Simulation summary

According to r2SCAN+D3(BJ), a neutral titanium interstitial (Ti_i) in ZrTiSe4 (No. 10) (vs. pure elements, 24 atoms/cell) (remark: doubtful: it includes the strain energy of another functional's geometry) has an energy of formation of -1.82 eV.

At the MACE-MPA-0 (machine-learned potential) level, a neutral Si interstitial in Si3Ge5 (P-43m) (32-atom cell, Si-rich) shows an energy of formation of 2.67 eV.

According to revPBE, a neutral Hf vacancy (site 1 of 3) in Hf3ZrO8 (P1) (24-atom cell, from the pure elements) (remark: doubtful: it includes the strain energy of another functional's geometry) has an energy of formation of 15.31 eV.

At the PBE+D3(BJ) level, neutral interstitial hydrogen (H_i) in Hf2SSeTe2 (No. 156) (vs. pure elements, 24 atoms/cell) shows an energy of formation of 0.77 eV.

At the DFT-LDA level, a neutral gallium interstitial (Ga_i) in zinc-blende gallium(III) phosphide (32-atom supercell, Ga-rich conditions) shows an energy of formation of 3.59 eV.

According to SevenNet-0 (machine-learned potential), neutral interstitial hydrogen (H_i) in C15 ZrV2 (No. 227) (24-atom supercell, V-rich conditions) has an energy of formation of -0.85 eV.

According to GGA-PBE, a neutral missing oxygen atom (v_O) in double perovskite Ba2NaOsO6 (vs. pure elements, 30 atoms/cell) has an energy of formation of 2.73 eV.

According to GGA-PBEsol, a neutral missing carbon atom (v_C) in Si3CGe2 (No. 156) (vs. pure elements, 24 atoms/cell) has an energy of formation of -1.36 eV.

According to GGA-PBEsol, a neutral missing silicon atom (v_Si) (site 3 of 7) in GeSi7 (No. 156) (32-atom supercell, Ge-rich conditions) (remark: doubtful: the cell, or its vacuum, may be too small for this result) has an energy of formation of 2.62 eV.

At the PET-OMAD-S (machine-learned potential) level, a neutral Si vacancy (8-fold site) in Al8C3Si3 (P-1) (28-atom cell, from the pure elements) shows an energy of formation of 0.37 eV.

According to SevenNet-l3i5+D3(BJ) (machine-learned potential), neutral interstitial lithium (Li_i) in aluminum trichloride (No. 12) ((001) biaxial strain ε = +2.4%, 32-atom cell, Cl-rich limit) has an energy of formation of -2.08 eV.

At the GGA-PBEsol level, a neutral missing aluminum atom (v_Al) (site 1 of 2) in ScAl2InO6 (No. 146) (vs. pure elements, 40 atoms/cell) shows an energy of formation of 12.53 eV.

According to GGA-PBEsol, a neutral missing germanium atom (v_Ge) in SnGeSe4 (No. 82) (+0.8% biaxial (001) strain, 30-atom supercell, elemental reference states) has an energy of formation of 1.84 eV.

At the GGA-PBE level, a neutral lithium interstitial (Li_i) in Li6AgZn (No. 166) (vs. pure elements, 32 atoms/cell) (remark: doubtful: it includes the strain energy of another functional's geometry) shows an energy of formation of 1.07 eV.

According to GGA-PBE, a neutral antimony interstitial (Sb_i) in GaAl4Sb5 (No. 8) (vs. pure elements, 30 atoms/cell) (remark: doubtful) has an energy of formation of 2.87 eV.

At the GGA-PBEsol level, a neutral sulfur antisite on the mercury site (S_Hg) (site 1 of 6) in Hg6STe5 (No. 156) (vs. pure elements, 36 atoms/cell) shows an energy of formation of 2.01 eV.

According to PET-OMAD-S (machine-learned potential), a neutral W-on-Nb antisite in NbWTe4 (P-6m2) (24-atom cell, from the pure elements) (remark: doubtful: it includes the strain energy of another functional's geometry) has an energy of formation of 1.08 eV.

At the PBE+D3 level, a neutral Cd interstitial in CdZnSSe (P3m1) (under +1% of biaxial strain in the (0001) plane (on the ordered crystal's own axes), 36-atom cell, from the pure elements) (remark: doubtful: it includes the strain energy of another functional's geometry) shows an energy of formation of 2.16 eV.

According to GGA-PBEsol, a neutral missing oxygen atom (v_O) in magnesite (magnesium carbonate) (No. 167) (vs. pure elements, 40 atoms/cell) has an energy of formation of 5.25 eV.

According to rev-vdW-DF2, a neutral P vacancy in BPS4 (I222) (under +2.4% of biaxial strain in the (001) plane, 36-atom cell, from the pure elements) has an energy of formation of 2.72 eV.

At the PET-OMat-S (machine-learned potential) level, a neutral Si vacancy (site 1 of 3) in ZrTi3Si8 (C222) (24-atom cell, from the pure elements) shows an energy of formation of 2.15 eV.

At the GGA-PBEsol level, a neutral Sc vacancy in ScIn2GaN4 (P3m1) (32-atom cell, from the pure elements) shows an energy of formation of 9.93 eV.

At the PBE+D3(BJ) level, a neutral missing barium atom (v_Ba) in BaAg2SnSe4 (No. 23) (vs. pure elements, 32 atoms/cell) (remark: doubtful: it includes the strain energy of another functional's geometry) shows an energy of formation of 5.97 eV.

At the DFT-LDA level, a neutral missing phosphorus atom (v_P) in LiFeP (No. 129) (vs. pure elements, 24 atoms/cell) shows an energy of formation of 4.68 eV.

According to MACE-MPA-0 (machine-learned potential), a neutral Cl vacancy in CaFCl (P4/nmm) (under +0.75% of biaxial strain in the (001) plane, 24-atom cell, from the pure elements) has an energy of formation of 3.43 eV.

According to PBE+D3(BJ), a neutral selenium antisite on the germanium site (Se_Ge) (site 1 of 2) in a sheet of GeAsSe (vs. pure elements, 24 atoms/cell) has an energy of formation of 1.96 eV.

At the PET-OMat-S (machine-learned potential) level, a neutral missing gallium atom (v_Ga) (next to 4 P) in Ga3P2As (No. 156) (vs. pure elements, 24 atoms/cell) shows an energy of formation of 3.98 eV.

According to PET-OMat-S (machine-learned potential), a neutral missing nitrogen atom (v_N) (next to 4 Sc and 2 Ti) in ScTiN2 (No. 59) (vs. pure elements, 32 atoms/cell) has an energy of formation of 3.40 eV.

According to PET-OMat-S (machine-learned potential), a neutral nitrogen interstitial (N_i) in Sc2GaAlN4 (No. 156) (vs. pure elements, 32 atoms/cell) has an energy of formation of 2.54 eV.

At the GGA-PBE level, a neutral missing gold atom (v_Au) in PdAu (No. 166) (32-atom supercell, Au-rich conditions) (remark: doubtful: it includes the strain energy of another functional's geometry) shows an energy of formation of 0.83 eV.

According to GGA-PBEsol, a neutral missing scandium atom (v_Sc) in ScCd3 (No. 194) (24-atom supercell, Cd-rich conditions) has an energy of formation of 0.58 eV.

At the DFT-LDA level, a neutral missing titanium atom (v_Ti) in antiferrodistortive strontium titanium oxide (vs. pure elements, 30 atoms/cell) (remark: doubtful: it includes the strain energy of another functional's geometry) shows an energy of formation of 15.71 eV.